Computed values

Calculations on Mg4ZnCdO6 (Pm) with DFT-PBEsol yield a mean Zn–neighbor distance (6 nearest neighbors) of 2.176 Å and a mean Cd–neighbor distance (6 nearest neighbors) of 2.271 Å.
With DFT-PBEsol, we obtain for ZnGeO3 (C2/c) a mean Zn–neighbor distance (6 nearest neighbors) of 2.118 Å.
With DFT-PBEsol, we obtain for ZnSiO3 (C2/m, No. 12) a mean Zn–neighbor distance (6 nearest neighbors) of 2.171 Å.
Calculations on ordered Zn0.75Cd0.25SeO3 (P-1, No. 2) with DFT-PBEsol yield a mean Zn–neighbor distance (6 nearest neighbors) of 2.149 Å.